Computed values

| compound | case | method | remark | result |
|---|---|---|---|---|
| hydroxylated wz-ZnO(0001) (5.6 μ-OH nm⁻²) | surface O atom (bonded to H and Zn, and to Hf of the adsorbate; donating an H bond to O; 0.5 Å above the adsorbate-free surface's top heavy atom; one of 2 alike) beside intact adsorbed Hf(NMe2)4, adsorbed at a surface density of 0.92 × 10¹⁴ per cm² | r²SCAN+rVV10 | the slab has an unscreened polarization field; a bond of the surface opens | d(O–H) 0.97 Å; d(O–Zn) 2.01 Å; O–Hf(ads) bond length 2.21 Å; H···O distance of the donated hydrogen bond 2.16 Å |
| OH-terminated anatase TiO2(001) (4.7 terminal OH nm⁻²) | surface O atom (bonded to H and 2 Ti; 1.3 Å below the adsorbate-free surface's top heavy atom) beside intact adsorbed Si(nPr)Cl3, adsorbed at a surface density of 0.78 × 10¹⁴ per cm² | r²SCAN+rVV10 | the real surface's full reconstruction is left out | d(O–H) 0.97 Å; minimum bond distance r_min(O–Ti) 1.91 Å; length of the longest oxygen–titanium bond 2.15 Å |
| α-cristobalite SiO2(101) with 4.9 Si-H per nm² | O atom (in OH; bonded to H, and to Si of the surface; accepting an H bond from O) of reacted O3 (split into OH (with H from the slab, on Si) and HO2 (with H from the slab, on Si)), coverage 0.61 per nm² | r²SCAN+rVV10 | other products may be lower | d(O–H) 0.96 Å; oxygen–silicon bond distance to the surface 1.64 Å; H···acceptor distance of the hydrogen bond accepted from O 2.03 Å; vertical distance above the highest heavy atom of the adsorbate-free surface 1.0 Å |
| (-111)-oriented monoclinic ZrO2 after surface hydroxylation (4.5 × 10¹⁴ OH/cm² in bridging sites) | surface O atom (bonded to H and Zr, and to P of the adsorbate; 0.5 Å above the adsorbate-free surface's top heavy atom) beside reacted PCl3 (split into ClP (on O) and 2 × Cl (on Zr)), adsorbed at a surface density of 0.75 × 10¹⁴ per cm² | r²SCAN+rVV10 | other products may be lower | d(O–H) 0.96 Å; d(O–Zr) 2.35 Å; O–P(ads) bond length 1.74 Å |
| p(2×2) asymmetric-dimer phase of clean Si0.5Ge0.5(100) | O atom (in OH; bonded to H, and to Si of the surface) of reacted H2O2 (split into OH (on Ge and Si) and OH (on Si)), adsorbed at a surface density of 0.82 × 10¹⁴ per cm² | r²SCAN+rVV10 | one random arrangement of the alloy; other products may be lower | d(O–H) 0.96 Å; oxygen–silicon bond distance to the surface 1.65 Å; vertical distance above the highest heavy atom of the adsorbate-free surface 0.9 Å |
| hydroxylated monoclinic HfO2(-111), with 2.3 terminal OH and 2.3 bridging OH per nm² | O atom (in H2O2Zr; bonded to H and Zr) of the adsorbed product of the step O-H* + O-Zr(OH)3* → (O)2Zr(OH)2* + H2O (earlier: ZrCl4 binds at O-H and loses Cl as HCl, then H2O replaces the grafted group's Cl with OH, releasing HCl (three times)), coverage 0.76 per nm² | r²SCAN+rVV10 | the product may have lower forms | d(O–H) 0.95 Å; d(O–Zr) 1.95 Å; vertical distance above the highest heavy atom of the adsorbate-free surface 2.5 Å |